Computed values

When an O atom (bonded to 1 In, 2 Ga and 1 Zn; 3.52 Å from the defect) at an O vacancy holding one H (charge +1; as H on metal; the missing O was bonded to 1 In, 1 Ga and 2 Zn; nearest metals Zn at 1.8 Å, Zn at 1.9 Å, In at 2.2 Å, Ga at 2.3 Å and Zn at 3.4 Å) in amorphous mixed oxide of indium, gallium and zinc in the atomic proportions 2:1:3 is calculated with DFT (r2SCAN) (remark: not checked against measurements; a learned potential made the glass; without the cell's charged background, about 0.2 eV higher per unit of positive charge; with the core hole its sign may differ), the initial-state O 1s core-level shift (CLS) from the mean O binding energy in the defect-free film is 0.96 eV and the initial-state O 1s core-level shift (CLS) from the same atom's binding energy in the pristine structure is 0.28 eV.
We ran HSE06-D3(BJ)//r2SCAN+rVV10 on the reaction N-H* + Co(iPr-amd)2 → N-Co(iPr-amd)* + HiPr-amd (first ligand exchange; iPr-amd = N,N'-diisopropylacetamidinato) on β-Si3N4(0001) with 6.0 NH2 and 6.0 NH per nm² (1.50 nm² cell) (remark: r2SCAN+rVV10 missed its lab check on barriers; a higher saddle may lie on the way; a structure isn't fully relaxed) and found that its apparent activation energy (TS relative to the separated reactants) is -0.46 eV.
When the vacancy-gallium pair (V(Si)–Ga(Si)) in zinc blende Si0.5Ge0.5 (an ordered alloy, charge 0, spin 1/2, about C1 symmetry, nucleus: Si with 4 Ge at 2.38 to 2.40 Å, 2.4 Å from the atom with the most spin) is calculated with r2SCAN on HSE06 geometries, the spin-up minus spin-down electron count in the atom's Voronoi cell is 0.037 electrons.
We ran r2SCAN+rVV10 on the reaction O-H* + SiH2(NEt2)2 → O-SiH2(NEt2)* + HNEt2 (first ligand exchange) on hydroxylated m-HfO2(-111) surface bearing 2.3 terminal and 2.3 bridging OH plus 2.3 H2O per nm² (cell cross-section 1.31 nm² parallel to the surface) (remark: other bonds change too) and found that its zero-point energy correction to the activation energy from the adsorbed state is -0.08 eV, its ZPE(TS) − ZPE(separated reactants) is -0.06 eV and its zero-point vibrational energy (ZPVE) correction to the reaction energy between separated reactants and separated products is 0.01 eV.
We ran HSE06+rVV10 on r2SCAN+rVV10 geometries on V single atom on a free-standing 1H-WS2 monolayer with a single O-for-S substitution in the top S layer (remark: not checked against measurements; assumes that the spin changes freely) and found that its energy barrier for penetration through the sheet from above, measured from the landing site is 3.96 eV and its permeation barrier through the sheet from the lower side, relative to the adsorption site where the atom lands is 3.43 eV.
When an In atom (bonded to 6 O at 2.09 to 2.36 Å) (the higher in coupling of 2 such) in amorphous-phase In2O3 (non-defective cell, melt-quench realization 5) is calculated with LAK on r2SCAN geometries (remark: such values missed their lab check, which had only other elements; a learned potential made the glass), the ¹¹⁵In quadrupolar coupling constant C_Q is 182 MHz.
When P on Si's site next to a vacancy of Zr in ZrSiO4 [I41/amd] (charge 0, spin 1/2, about C1 symmetry, nucleus: O with 1 Si at 1.61 Å and 2 Zr at 2.15 to 2.28 Å, 2.75 Å from the atom with the most spin) is calculated with r2SCAN on HSE06 geometries (remark: this charge is never the stable one), the nuclear quadrupole coupling constant of ¹⁷O is -2.46 MHz and the spin-up minus spin-down electron count in the atom's Voronoi cell is 0.030 electrons.
When an In atom (with a share of the trapped electrons; neighbours O at 2.16, 2.17, 2.21, 2.22 and 2.28 Å; nearest metal In at 2.92 Å; 4.47 Å from the defect) at interstitial H (charge -1; as a hydroxyl; nearest metals Ga at 2.3 Å, Ga at 2.5 Å, In at 2.6 Å, In at 3.1 Å and In at 3.2 Å) in amorphous mixed oxide of indium, gallium and zinc in the atomic proportions 3:2:1 is calculated with LAK ΔSCF on r2SCAN geometries (remark: not checked against measurements; a learned potential made the glass; metals trap two of the electrons, and in HSE06 such forms are almost never as stable as charge +1; includes a lasting rearrangement of the glass; without the cell's charged background, about 0.2 eV higher per unit of positive charge), the In 3d core-level shift (CLS) from the mean In binding energy in the pristine film is -0.40 eV.
We ran PBE0-D3(BJ)/SMD//B3LYP-D4 on F⁻-assisted Ge–Si bond oxidation by H2O2 in water for the Ge(OH)3-SiH3 cluster model of SiGe (3 explicit H2O added, c(etchant) = 1 mol/L, etchant parts already associated, alternative path other than the lowest, multistep oxidation) (remark: this method missed its lab check; ωB97M-V's barriers for Ge and SiGe are far above those from measured etch rates) and found that its activation free energy at 25 °C (largest rise from the reactants or any earlier minimum) is 72.7 kJ/mol.
When an O atom (neighbours Ga at 1.88 Å (which has 3 O), In at 2.05 Å (5 O), In at 2.18 Å (6 O); 2.96 Å from the defect) at an O vacancy (charge 0; the missing O was bonded to 1 In, 1 Ga and 1 Zn; nearest metals Ga at 1.4 Å, Zn at 1.6 Å, In at 2.1 Å, Zn at 3.3 Å and Zn at 3.4 Å) in amorphous mixed oxide of indium, gallium and zinc in the atomic proportions 5:1:3 is calculated with r2SCAN with half a core hole (remark: such values missed their lab check; a learned potential made the glass), the O K-edge XAS onset shift vs. the same atom in the defect-free structure is -0.61 eV and the shift in the center of gravity of the O K-edge absorption relative to the same atom without the defect is -0.06 eV.
We ran r2SCAN with a full core hole on an O atom (neighbours Ga at 1.85 Å (which has 4 O), Ga at 1.87 Å (4 O), Ga at 2.03 Å (4 O); 2.97 Å from the defect) at an O vacancy (charge +2; the missing O was bonded to 3 Ga and 1 Zn; nearest metals Ga at 1.9 Å, Zn at 2.4 Å, Ga at 2.4 Å, Ga at 2.5 Å and Ga at 3.2 Å) in amorphous oxide of Ga and Zn in the atomic ratio 5:1 (spectrum broadened by 1 eV, photon energies calibrated using the experimental ZnO peak) (remark: such values missed their lab check; a learned potential made the glass) and found that its 5th peak energy in O K-XANES (of 5 peaks) is 545.4 eV.
When SiH2I2 + SiH2Cl2 → SiHCl2SiHI2 + H2 (silylation, gas phase) is calculated with ωB97X-D3(BJ), the Si-Si distance (new bond in the first product) is 2.31 Å, the Si-Si Mayer bond order (new bond in the first product) is 0.91, the net atomic charge on the first product's reaction-site Si from Hirshfeld population analysis is 0.15 e, the internuclear distance R(H–H) of the bond created in the second product is 0.76 Å and the Mayer bond order between the two newly bonded H atoms of the second product is 1.00.
When an O atom (neighbours Ga at 1.82 Å (which has 4 O), Ga at 1.86 Å (4 O), Zn at 2.02 Å (4 O); 2.41 Å from the defect) at an O vacancy (charge +2; the missing O was bonded to 3 Ga and 1 Zn; nearest metals Ga at 2.1 Å, Zn at 2.3 Å, Ga at 2.4 Å, Ga at 2.4 Å and Ga at 3.1 Å) in low-density a-InGaZnO4 model with ρ = 5.53 g·cm⁻³ is calculated with r2SCAN with a full core hole (remark: such values missed their lab check; a learned potential made the glass), the O K-edge XAS onset shift vs. the same atom in the defect-free structure is 0.11 eV and the shift in the center of gravity of the O K-edge absorption relative to the same atom without the defect is -0.29 eV.
We ran rev-vdW-DF2 on In-doped Mo(111) (one substitutional In in the topmost layer) and found that its vertical position of In above the clean surface's outermost atoms is 0.50 Å, its In displacement from the ideal lattice site is 0.50 Å, its In–Mo NN distance is 2.91 Å, its atoms-in-molecules (AIM) charge of indium is -0.02 e and its maximum displacement of the host atoms is 0.08 Å.
We ran hybrid DFT (HSE06) on the antimony-arsenic pair (Sb(Si)–As(Si)) in c-Si (spin-polarized, total moment 1 μB at charge state +1 and 0 μB at charge state 0) (remark: it has rearranged away from the named sites; the pair isn't bound at some charges; such energies were too low in their lab check) and found that its vertical absorption energy for exciting an electron from the defect at charge 0 to the conduction band is 1.01 eV and its E_em^vert (h⁺ capture, initial q = 0) is 0.13 eV.
When the copper-calcium pair (Cu(i)–Ca(Al)) in corundum (Al2O3) (charge 0, atom: Ca with 6 O at 2.06 to 2.40 Å, part of the defect) is calculated with PBEsol ΔSCF on r2SCAN geometries (remark: such values missed their lab check, which had only other elements), the Ca 2p binding energy minus that of calcium substituting for aluminum in charge state -1 is 0.60 eV.
When an F atom (in C4F6; bonded to C; F-C 1.31 Å; one of 2 alike) of reacted hexafluorobutadiene (inserted into a surface Si-O bond) on dried amorphous SiO2 surface with strained, exposed Si and a free OH density of 1.4 nm⁻² (0.69 nm⁻² coverage) is calculated with PBEsol ΔSCF on r2SCAN+rVV10 geometries (remark: not checked against measurements; one small patch, and a learned potential made the glass; the surface is metastable, as it has a lower form; other products may be lower), the gas-phase-referenced F 1s CLS (C4F6, F bonded to C, F–C 1.31 Å) is -0.62 eV.
When the second intermediate in the aqueous cleavage of the Sn-O bond of Sn(OH)3-OIn(OH)2(H2O) (a cluster model of an oxide of In, Ga, Zn or Sn, such as IGZO or ITO) by HF with H3O⁺ (3 further explicit waters, etchant at 1 mol/L, its parts already together, a path on which the metal first binds the new group; at this point: with the bond whole and a new group other than water on the metal) is calculated with B3LYP-D4/C-PCM, the length of the Sn–O bond to the leaving group is 2.477 Å, the interatomic distance between Sn and F in the new bond is 2.019 Å and the angle between the newly formed bond and the leaving-group bond is 79 °.
We ran B2GP-PLYP-D3(BJ)//ωB97X-D3(BJ) on gaseous Co(acac)(CO) (name: (acetylacetonato)(carbonyl)cobalt) (remark: not checked against measurements; the double hybrid and the other functionals disagree) and found that its VEA is -0.83 eV and its EA (adiabatic) is -0.18 eV.
When the band of the antisymmetric C-H stretch of CH3 bonded to N (the higher in wavenumber of 2 such; one mode per cell) at the reacting site after the step SiMe3(NMe2) → SiMe3* + NMe2* on bare hexagonal La2O3(0001) (1.2 nm² cell) is calculated with DFT (PBEsol) (remark: the product may have lower forms), the average bond length for the stretching mode is 1.109 Å.
When the reaction WCl6(g) + 6 HI(g) → W(s) + 3 I2(g) + 6 HCl(g) is calculated with rev-vdW-DF2 (remark: this method missed its lab check, putting depositions too far uphill), the electronic contribution to the reaction energy is 1.32 eV, the ΔG_rxn (200 °C, each gas at 1 bar) is 0.12 eV, the ΔG_rxn (300 °C, each gas at 1 bar) is -0.16 eV and the ΔG_rxn (400 °C, each gas at 1 bar) is -0.42 eV.
We ran one-shot HSE06 on r2SCAN+rVV10 orbitals and geometries on an unsupported (011) nanosheet comprising 8 cationic layers of orthorhombic Pca21-ZrO2 (polar axis [001], replacements of 3 O by 2 N, 1 per side per 38 Å² cell) (remark: not checked against measurements; the k-mesh can miss a band edge) and found that its electron affinity (positive polarization face) is 2.06 eV.
When the reaction In(CH3)3(g) → In(CH3)2* + CH3* (dissociative adsorption; the two halves go to the two atoms of one dimer) at whichever two nearby dimer atoms give the lowest path (bare Ge and bare Ge) on bare germanium (001) wafer surface, 2×1 reconstructed (cell cross-section 2.56 nm² parallel to the surface) is calculated with r2SCAN+rVV10, the ZPE correction to the reaction energy, separated reactants → product is 0.08 eV.
When the aqueous cleavage of the Ti-O bond of TiF3-OSi(OH)3 (a cluster model of a silicate of Ti) by F⁻ (3 further explicit waters, etchant at 1 mol/L, a path on which the metal first binds the new group) is calculated with r2SCAN-D4/SMD//B3LYP-D4 (remark: this method missed its lab check; the vibrations don't confirm a saddle; includes the metal's uptake of water; the metal may hold too few waters; forms with a further bridge, which can be much lower, were left out), the G(TS2) − G(separated reactants) for the Ti–O bond-breaking step at 25 °C is -49.0 kJ/mol.
When an O vacancy near the interface of Al2O3 on Ga-terminated GaAs(001) (0.1 Å into the amorphous Al2O3 from interface 2, the lower cation-terminated (001) face of GaAs against Al2O3, at a site bonded to 1 Al + 2 Ga, Fermi level at the VBM of GaAs, against O2 molecules) is calculated with DFT (r2SCAN) (remark: one site in one model; a lower structure may be missing; not checked against measurements), the formation energy (q = +2) is 4.34 eV.
When layered hexagonal (held flat) ZnO with Cd on 25% of the cation sites (clamped to the wurtzite phase's (0001) plane at 0% biaxial strain, one quasi-random Zn36Cd12O48 cell) is calculated with DFT (PBEsol) (remark: not checked against measurements), the total energy relative to the wurtzite-structure film is 225.3 meV per formula unit.
When one H2O molecule in vitreous GeO2 (at one cell's bottleneck, in a ring of 9 Ge and 9 O atoms, centred 2.26 Å from the nearest atom of the undisturbed glass, closest contact H to O 1.86 Å) is calculated with PBE0-D3(BJ) on r2SCAN+rVV10 geometries (remark: not checked against measurements; a learned potential made the glass; a lower path may be missing), the energy barrier for permeation from the gas phase to the highest saddle point on the most favourable path through the glass is -0.01 eV and the migration barrier from the lowest-energy site to the highest saddle point on the most favorable path through the glass is 0.76 eV.
We ran r2SCAN with a full core hole on the mean spectrum of 8 random O atoms in amorphous oxide of Ga and Zn in the atomic ratio 1:5 (no defects, quench #6, broadening = 1 eV, energy calibrated to expt. ZnO peak) (remark: not checked against measurements; a learned potential made the glass) and found that its O K-edge XAS cross section at the maximum of the sole peak is 1.09 Mb.
We ran DFT (PBEsol) on C diffusion along the coincidence interface of Ru(0001) with N-terminated WC-type TaN(0001) (matched at 16:13 surface cells, rotated by 13.9°, TaN strained by 2.2% and 2.2%) (remark: the same calculation in r2SCAN missed its lab check; an idealized interface) and found that its ΔE for moving the solute from its most stable bulk Ru site to the segregation site (negative = downhill) is -0.60 eV.
When an ordered monolayer of the carboxylic acid C12H22O2 (R-COOH → RCOO* + H*, R = undec-10-enyl, H* on a surface anion) on bare rutile TiO2(110) (3.49 molecules per nm², 2 per cell) is calculated with rev-vdW-DF2 (remark: sensitive to the slab's thickness; protons moved, so the layer isn't quite the equation's product), the n(gauche) for the tail bonds is 0 per cell, the average number of bonds to the surface is 1.5 per molecule and the mean O_ads–Ti_surf bond length is 2.10 Å.
We ran r2SCAN+rVV10 on single layer SnSiSe2 of SnS type (upper: Si and Se, lower: Sn and Se) (fixed-lattice uniform reversal) (remark: not checked against measurements; the gap closes away from the polar form, so it's sensitive to the k-mesh) and found that its transition barrier between opposite polarization states is 620.10 meV per 4-atom cell.
We ran DFT (r2SCAN) on the hydrogen-boron pair (H(i)–B(Be)) in wurtzite BeO [P6_3mc] (q = 0) and found that its q_Bader(Be) averaged over 2 atoms 3.0 Å from the defect center is 1.72 e, its Bader effective charge of an individual O atom at a distance of 3.0 Å from the defect center is -1.68 e and its q_Bader(Be) averaged over 2 atoms 3.8 Å from the defect center is 1.72 e.